Calculated properties

transition-state theory on ωB97M-V//r²SCAN+rVV10 gives the reaction N-H* + HfCl4 → N-HfCl3* + HCl on α-cristobalite SiO2(101) surface with 4.9 NH2 groups per nm² (cell footprint 1.63 nm², gas pressure set to 10 Pa) (remark: r2SCAN+rVV10 missed its lab check on sticking probabilities; the slab has a lower form; the surface is metastable, as it has a lower form) a log10 of the site-normalized net reaction rate in s⁻¹ at 150 °C, with competing channels neglected of -2.6, a log10 of the site-normalized net reaction rate in s⁻¹ at 250 °C, with competing channels neglected of 0.1, a log10 of the site-normalized net reaction rate in s⁻¹ at 350 °C, with competing channels neglected of 1.8 and a log10 of the site-normalized net reaction rate in s⁻¹ at 450 °C, with competing channels neglected of 1.8.